First-principles data

We ran PBEsol on KLi₂P (potassium lithium phosphide) (space group R3̄m, No. 166) (remark: doubtful) and found that its mean electronic dielectric constant ε∞ is 5.935, its mean κ_lat (T = 300 K) is 2.802 W/mK, its κph(300 K) perpendicular to the c axis is 3.611 W/mK, its κL,c(300 K) is 1.184 W/mK, its mean phonon thermal conductivity κph at 300 K, excluding phonon-isotope scattering is 2.847 W/mK and its isotropically averaged refractive index n(λ → ∞) is 2.436.
When LaSn₃P₄ (lanthanum tin phosphide) (space group Pm3̄m, No. 221) is calculated with r²SCAN (remark: doubtful), the density of states N(E) averaged over approximately EF ± 0.4 eV is 0.323 states/eV per atom.
We ran PET-OMAD-S (machine-learned potential) on In₆NP₂As₃ (space group P3m1, No. 156) (biaxial ε∥ = +2%, (0001) plane) and found that its lowest zone-centre optic mode frequency (negative when imaginary) is 28.16 1/cm.
When intermetallic MgSrCu₂ (space group P6₃/mmc, No. 194) is calculated with PET-OMat-S (machine-learned potential), the arithmetic mean of the Voigt and Reuss shear moduli is 15.32 GPa, the Young's modulus (Voigt–Reuss–Hill average) is 40.36 GPa, the C11 is 76.41 GPa, the C12 is 42.60 GPa, the C13 is 16.79 GPa and the C33 is 47.40 GPa.
We ran MACE-MPA-0 (machine-learned potential) on Heusler ZrPd₂Al (space group Fm3̄m, No. 225) and found that its lowest zone-centre optic mode frequency (negative when imaginary) is 90.57 1/cm.
When NbTe₂Br₂ (space group P1̄, No. 2) is calculated with HSE06+D3(BJ), the calculated direct gap Eg,dir is 1.204 eV.
We ran r²SCAN on B2 RuAl (space group Pm-3m) (remark: without LO-TO splitting) and found that its ω_max(Γ) is 325 1/cm.
When KPdO₆Br (space group P312, No. 149) is calculated with PBEsol, the arithmetic mean of the Voigt and Reuss shear moduli is 29.10 GPa, the Young's modulus (Voigt–Reuss–Hill average) is 75.09 GPa, the C11 is 176.1 GPa, the C12 is 79.56 GPa and the C13 is 21.09 GPa.
We ran LDA on Al₅PSb₄ (space group I4̄, No. 82) (+2.4% biaxial strain parallel to (001), zero out-of-plane strain) and found that its calculated direct gap Eg,dir is 1.124 eV.
When MgPb4Te2S2Se (space group C2/m) is calculated with LDA (remark: doubtful: the cell and its end members may not have kept one structure), the enthalpy of mixing ΔH_mix from the C2/m end members MgPb₄S₄Se and MgPb₄Te₄Se is 29.79 meV per atom.
We ran MACE-MPA-0+D3(BJ) (machine-learned potential) on SbAsOS₂ (space group Cmc2₁, No. 36) (remark: doubtful: the cell and its end members may not have kept one structure) and found that its enthalpy of mixing ΔH_mix from the Cmc21 end members As₂OS₂ and Sb₂OS₂ is -7.982 meV per atom.
When intermetallic ZrInGa₂ (space group I4̄m2, No. 119) is calculated with HSE06, the calculated electronic band gap is 0.0 eV.
We ran PBEsol on Cs₂Sn₂Cl₅I (space group Amm2, No. 38) (remark: doubtful) and found that its mean electronic dielectric constant ε∞ is 5.529 and its isotropically averaged refractive index n(λ → ∞) is 2.351.
When Sc₃AlN₄ (scandium aluminum nitride) (space group I4/mmm, No. 139) (+1% biaxial strain parallel to (001), zero out-of-plane strain) is calculated with HSEsol, the calculated direct gap Eg,dir is 1.332 eV.
When Rb₄SnP₂ (rubidium tin phosphide) (space group R3̄m, No. 166) is calculated with HSEsol, the density of states N(E) averaged over approximately EF ± 0.2 eV is 0.836 states/eV per atom.
We ran r²SCAN+rVV10 on Fe₂CrCSn (space group P4/mmm, No. 123) (uniaxially strained by -3% along [001]) and found that its total magnetic moment per atom is 1.2 μ_B/atom.